Al1 C2 Ta2 Ti1 (space group P6_3/mmc); DFT (r2SCAN); enthalpy of formation: -0.77 eV per atom
Ga1 Sb3 Sn1 Zn1 (space group Cm); r²SCAN+rVV10; density ρ: 5.68 g/cc; decomposition energy ΔEd (compound minus competing phases): 7 meV per atom; cohesive energy of the solid: 2.88 eV per atom
Hf1 Si1 W1 (space group P-62m), (11-21) facet; the study of adsorption in HSE06+D4 (starting from r²SCAN's structures) (remark: on one of two sides that nearly tie); HSE06+D4 adsorption energy of hydrogen: -1.38 eV
S2 Te1 Tm2 (space group Immm); r²SCAN+rVV10; average volume per atom: 28.3 Å3/atom
Er2GaAl3 (space group R-3m); DFT (r2SCAN); average volume per atom: 19.3 Å3/atom
pyrochlore Y2Ti2O7 (space group Fd-3m); hybrid DFT (HSE06); theoretical E_gap: 4.50 eV
As2 Ba3 Cr2 O5 Sc2 (space group I4/mmm); DFT (r2SCAN); maximum atomic magnetic moment μ_max: 3.19 μB; spontaneous magnetization: 0.00 T; magnitude of the spin polarisation of the Fermi-level density of states: 0.00 %; energy advantage of parallel spin alignment over the best alternative arrangement: -82 meV per magnetic atom
Au3 Rb1 Se2 (space group P-3m1); DFT (r2SCAN); net magnetization: 0.00 Bohr magnetons per atom
Al1 Ge1 Ni6 (space group P4/mmm); DFT (r2SCAN); minimum anti-site pair energy: 0.11 eV
SiO2 (space group P6222), B on Si's site; the study of a defect in DD-RSH-CAM (with r²SCAN's lattice and size correction); EC − ED (DD-RSH-CAM): 8.93 eV; acceptor charge transition level (CTL) of the defect above EV in DD-RSH-CAM: 4.90 eV; DD-RSH-CAM energy separation between the deepest defect level and the nearer of the VBM and CBM: 4.90 eV
Mg2SnGeN4 (space group Pc); r²SCAN+rVV10; density ρ: 4.83 g/cc; cohesive energy of the solid: 4.46 eV per atom
BiScO4 (space group I41md), (100) surface; band alignment in G0W0 (on r²SCAN's bands); ionization energy (G0W0): 8.74 eV; G0W0 electron affinity of the most stable surface: 7.20 eV
As2 Cd1 K4 (space group R-3m); HSE06+D3; net magnetization: 0.00 Bohr magnetons per atom
O8 Pb2 Te3 (space group Cmcm), (100) facet; the study of adsorption in HSE06+D4 (starting from r²SCAN's structures); HSE06-D4 adsorption energy of OH: 2.28 eV
BaAg6Sn2 (space group R-3m); r²SCAN+rVV10; average volume per atom: 23.3 Å3/atom
Al2 Mg1 Se4 (space group R-3m); DFT (r2SCAN); net magnetization: 0.00 Bohr magnetons per atom